Computed values

compound & space group & system & functional & remark & result \\
\hline
SnGeSiN4 & P2_1/m, No. 11 & - & r²SCAN0 & - & calculated largest energy gap near the Fermi level 4.245 eV; calculated energy gap between occupied and unoccupied states 4.245 eV \\
Y2NP & R-3m & Ba substituting for Y, 1 in 14 & PBEsol & - & lattice parameter a 3.692 Å; c-axis length 18.75 Å; mean dopant–neighbour distance over the 6 closest atoms 2.848 Å; relative change in volume per atom 3.519 % \\
MnFe6 & C2/m & (100) surface, 8.9 Å film & PBE & - & mean nearest-neighbour (NN) spacing 2.432 Å; separation of the film's two opposite outermost atomic planes 8.041 Å; minimum distance between any two atoms 2.388 Å \\
BiBa4Sb & I4mm, No. 107 & - & vdW-DF-C09 & doubtful: it includes the strain energy of another functional's geometry & formation energy -0.94 eV atom⁻¹ \\